Computed values

## a-HfO2 with a surface OH coverage of 6.7 per nm², reaction O-H* + Hf(MeCp)2Me(OMe) → O-Hf(MeCp)2Me* + MeOH (Hf(MeCp)2Me(OMe) = methoxo(methyl)bis(methylcyclopentadienyl)hafnium) at a full inhibitor layer of trimethoxy(propyl)silane (bound by Si(nPr)(OMe)3 + H* → SiC5H13O2* + CH4O; 2.5 per nm²), less one molecule per cell,, 10 Pa gas pressure, 1.19 nm² cell
transition-state theory on optB88-vdW//r2SCAN+rVV10 results
remark: not checked against measurements; from a constrained structure, not a true saddle; one patch of a glass that a learned potential made; the products lie above the transition state; with estimated vibrations
Arrhenius activation energy referenced to the adsorbed state at 250 °C: 1.68 eV
log10 of the first-order rate constant for reaction of the adsorbed species, in s⁻¹, at 250 °C: -5.3
log10 of the reactive uptake coefficient at 250 °C: -12.0

## gas-phase dissociation GaMe2(CF3)⁻ → GaMe(CF3) + CH3⁻
ωB97M-V//ωB97X-D3(BJ) results
remark: not checked against measurements
dissociation energy D_0: 3.80 eV

## a-SiO2 with a surface OH coverage of 4.1 per nm², reaction C4H7O2* + H* → C3H8 + CO2* at a full inhibitor layer of butanoic acid (bound by nPrCOOH + OH* → C4H7O2* + H2O; 3.4 per nm²), surface cell area 1.45 nm²
transition-state theory on rev-vdW-DF2//r2SCAN+rVV10 results
remark: r2SCAN+rVV10 missed its lab check on layers' densities and losses; a higher saddle may lie on the way; one patch of a glass that a learned potential made; the slab has a lower form; with estimated vibrations
Arrhenius activation energy for the forward reaction (250 °C): 3.42 eV
log10[k₊ (s⁻¹)] for the forward reaction at 250 °C: -19.4
lg(k_rev/s⁻¹), T = 250 °C: 6.7

## CHCOH* on Ir(211)
rev-vdW-DF2 results
remark: this method missed its lab check on binding energies
harmonic free energy of adsorption at 10 Pa and 200 °C: -2.65 eV
harmonic free energy of adsorption at 10 Pa and 300 °C: -2.36 eV
harmonic free energy of adsorption at 10 Pa and 400 °C: -2.08 eV

## clean Ru(0001), band of the Mo-O stretch of O bonded to Mo and Ru (one mode per cell) at the reacting site after the step MoOCl4 → MoOCl3* + Cl*, 1.0 nm² surface cell
rev-vdW-DF2 results
remark: not checked against measurements; the product may have lower forms
IR intensity per cell with the field normal to the surface: 5.0 km/mol

## gaseous NtBu, name: tert-butylnitrene
ωB97X-D3(BJ) results
zero-point energy: 3.357 eV

## gas-phase dissociative electron attachment e⁻ + Mo(NtBu)F2 → Mo(NtBu)F⁻ + F
ωB97M-V//ωB97X-D3(BJ) results
remark: not checked against measurements
thermodynamic energy threshold E_thr at 0 K: 4.15 eV

## organosilicate glass (SiCOH) with two methyl groups to three Si (modelled as Si27C18O45H54), reaction Si-CH3 + HBr → Si-Br + CH4 of one molecule with one Si-CH3 bond, at one 1.84 Å bond picked as typical, with the attacked Si bonded to 3 O and 1 C, and the leaving C to 3 H and 1 Si at angles of 110°, 112° and 112° to the bond, with the molecule beside it, before it reacts
r2SCAN+rVV10 results
remark: the glass is a bond-switching model
q_Bader(attacked Si): 3.15 e
Bader charge q(C) of the leaving atom: -0.74 e
Bader charge of the bromine from the molecule: -0.19 e
Bader effective charge of the H atom that undergoes transfer: 0.20 e